* TiW4 [Fmmm, orthorhombic], (001) biaxial strain, ε = -0.8%: DFT-PBEsol a-axis lattice constant 3.121 Å, cell length b 4.442 Å, c 22.44 Å, density ρ 16.73 g/cm3, average nearest-neighbor distance 2.715 Å, minimum distance from W to its nearest neighbors 2.715 Å
* Li2MnF6 [P-31c], spins ferromagnetic: DFT-PBE a-axis lattice constant 4.999 Å, c 9.016 Å, density ρ 3.111 g/cm3, average nearest-neighbor distance 1.890 Å
* NbWMo6 [Pmmm, orthorhombic]: DFT-PBE a-axis lattice constant 3.178 Å, cell length b 6.363 Å, c 6.364 Å, density ρ 11.00 g/cm3, average nearest-neighbor distance 2.746 Å, minimum distance from W to its nearest neighbors 2.757 Å
* D022 TaAl3 [I4/mmm]: DFT-PBEsol a-axis lattice constant 3.826 Å, c 8.498 Å, density ρ 6.991 g/cm3, average nearest-neighbor distance 2.706 Å, minimum distance from Ta to its nearest neighbors 2.706 Å, distance from Ta to its farthest first-shell neighbor 2.859 Å; vs measured: a = 3.84, c = 8.56 Å (DO22), density = 6.889 g/cm³ (X-ray)
* Si2GeO6 [C222, orthorhombic]: DFT-PBEsol a-axis lattice constant 5.143 Å, cell length b 9.047 Å, c 5.670 Å, density ρ 2.830 g/cm3, average nearest-neighbor distance 1.630 Å
* Zn2PBr, sheet: DFT-PBEsol a-axis lattice constant 3.957 Å, average nearest-neighbor distance 2.350 Å, height difference Δz between the highest and lowest atoms 3.581 Å
* TiSiC2 [P3m1], +1% biaxial strain in the (0001) plane: DFT-PBE a-axis lattice constant 3.281 Å, c 5.098 Å, density ρ 3.492 g/cm3, average nearest-neighbor distance 1.929 Å, minimum distance from C to its nearest neighbors 1.887 Å, distance from C to its farthest first-shell neighbor 2.125 Å
* ordered In0.25Ga0.75Se [P3m1, trigonal]: r²SCAN+D3(BJ) a-axis lattice constant 3.816 Å, c 32.53 Å, density ρ 5.181 g/cm3, average nearest-neighbor distance 2.496 Å
* MgFeAs2O7 [C2, monoclinic]: PBE+U a-axis lattice constant 6.701 Å, cell length b 8.722 Å, c 4.824 Å, interaxial angle β in the conventional cell 102.9 degrees
* Ta3Mo2CrN6 [P3m1, trigonal]: DFT-PBEsol a-axis lattice constant 2.849 Å, c 16.89 Å, density ρ 12.18 g/cm3, average nearest-neighbor distance 2.149 Å, minimum distance from Ta to its nearest neighbors 2.187 Å, distance from Ta to its farthest first-shell neighbor 2.210 Å
* ordered In0.5Ga0.5Se0.5Te0.5 [R3m, rhombohedral]: PBE+D3(BJ) a-axis lattice constant 4.060 Å, c 24.85 Å, density ρ 5.491 g/cm3, average nearest-neighbor distance 2.647 Å
* AuHgPb8 [C222, orthorhombic], (010) biaxial strain, ε = -3%: DFT-PBE a-axis lattice constant 7.027 Å, cell length b 12.80 Å, c 6.755 Å, density ρ 11.24 g/cm3, average nearest-neighbor distance 3.005 Å, minimum distance from Hg to its nearest neighbors 3.065 Å
* TiWAl6 [C2/m], +1.5% uniaxial strain along [010]: DFT-r2SCAN a-axis lattice constant 9.183 Å, cell length b 3.834 Å, c 7.584 Å, density ρ 5.369 g/cm3, average nearest-neighbor distance 2.693 Å, minimum distance from Ti to its nearest neighbors 2.694 Å
* Mn2Cr3FeO8 [R-3m, rhombohedral]: PBE+U a-axis lattice constant 6.089 Å, c 14.86 Å
* PdNi [R-3m], +1.5% biaxial strain in the (0001) plane: DFT-PBE a-axis lattice constant 2.739 Å, c 12.57 Å, density ρ 10.07 g/cm3, average nearest-neighbor distance 2.625 Å, minimum distance from Pd to its nearest neighbors 2.625 Å, distance from Pd to its farthest first-shell neighbor 2.739 Å
* Zn3SeTe2 [Cmc21], +3% biaxial strain in the (001) plane: DFT-PBE a-axis lattice constant 4.382 Å, cell length b 22.71 Å, c 6.875 Å, density ρ 5.149 g/cm3, average nearest-neighbor distance 2.602 Å, minimum distance from Te to its nearest neighbors 2.650 Å
* MnCoNi2 [Pmmm, orthorhombic]: DFT-PBE a-axis lattice constant 2.511 Å, cell length b 3.554 Å, c 5.038 Å, density ρ 8.540 g/cm3, average nearest-neighbor distance 2.479 Å, minimum distance from Co to its nearest neighbors 2.498 Å
* SrYIr4C4 [F222, orthorhombic], at a pressure of 8 GPa: DFT-PBEsol a-axis lattice constant 6.384 Å, cell length b 9.210 Å, c 9.241 Å, density ρ 12.14 g/cm3, average nearest-neighbor distance 2.142 Å, minimum distance from Ir to its nearest neighbors 1.956 Å
* GeSi3 [P21/m], at 4.5 GPa: DFT-PBE a-axis lattice constant 6.332 Å, cell length b 3.832 Å, c 6.633 Å, density ρ 3.237 g/cm3, average nearest-neighbor distance 2.341 Å, minimum distance from Ge to its nearest neighbors 2.362 Å
* Ba4VRuO8 [P4/mmm, tetragonal]: PBE+U a-axis lattice constant 4.037 Å, c 13.31 Å
* K3Ta2NbO9 [P4/mmm, tetragonal], (110) biaxial strain, ε = +1%: DFT-PBEsol a-axis lattice constant 3.994 Å, c 12.08 Å, density ρ 6.170 g/cm3, average nearest-neighbor distance 2.161 Å, minimum distance from O to its nearest neighbors 1.997 Å, distance from O to its farthest first-shell neighbor 2.017 Å
* AlN [F-43m, cubic], (111) biaxial strain, ε = +0.75%: DFT-PBEsol a-axis lattice constant 4.395 Å, density ρ 3.206 g/cm3, average nearest-neighbor distance 1.898 Å, minimum distance from N to its nearest neighbors 1.898 Å, distance from N to its farthest first-shell neighbor 1.905 Å, strain perpendicular to the (111) plane -0.274 %; vs measured: unstrained AlN (phase not stated): density = 3.26 g/cm³ (298 K, hexagonal); unstrained AlN (zincblende, F-43m): a = 4.38 Å (metastable polytype)
* TiNbCo6 [P4/mmm, tetragonal], (001) biaxial strain, ε = -0.75%: DFT-r2SCAN a-axis lattice constant 3.547 Å, c 7.185 Å, density ρ 9.079 g/cm3, average nearest-neighbor distance 2.507 Å, minimum distance from Nb to its nearest neighbors 2.508 Å, distance from Nb to its farthest first-shell neighbor 2.543 Å
* ordered SnS0.5SeTe0.5 [P3m1, trigonal]: PBE+D3(BJ) a-axis lattice constant 3.824 Å, c 12.25 Å, density ρ 5.939 g/cm3, average nearest-neighbor distance 2.773 Å, minimum distance from S to its nearest neighbors 2.639 Å, distance from S to its farthest first-shell neighbor 2.639 Å